First-principles data

| compound | space group | system | theory | result |
|---|---|---|---|---|
| ScLiNa2Cl6 | R3, No. 146 | Cd at the Na position (site 2 of 2), 1 in 6 | PBEsol+SOC | net spin moment of the cell 1.002 μB; largest spin moment on one atom 0.326 μB; largest orbital moment on one atom, in size 0.002 μB |
| Pt2CuCa7O12 | C2, No. 5 | Bi at the Pt position, 1 in 4 | PBEsol+DMFT | largest lasting moment of a d shell in the paramagnet 0.873 μB; largest instantaneous moment of a d shell 0.951 μB |
| Nb2CP | P63/mmc | - | MACE-MPA-0 (machine-learned potential) | energy of formation -0.80 eV per atom |
| Ag3NO3Se | R3c, No. 161 | Bi at the Se position, 1 in 4 | HSE06 hybrid DFT | computed gap between filled and empty levels 0.000 eV; net spin moment of the cell 1 μB; largest spin moment on one atom 0.192 μB |